Calculated properties

Formula  System  Method  Remark  q_Bader of the reacting Ru atom at the transition state [e]  q_Bader of the reacting C atom at the transition state [e]  q_Bader of the reacting H atom at the transition state [e]
bare Ru(0001)  reaction Hf(NMe2)4 → C8H23HfN4* + H* (by C-H scission; Hf(NMe2)4 = tetrakis(dimethylamido)hafnium) at a full inhibitor layer of methanesulfonic acid (bound by MeSO3H → CH3SO3* + ½ H2; 5.7 per nm²), less one molecule per cell,, 1.57 nm² cell  r²SCAN+rVV10  the inhibitors move aside, over an unknown barrier  0.06  0.59  -0.15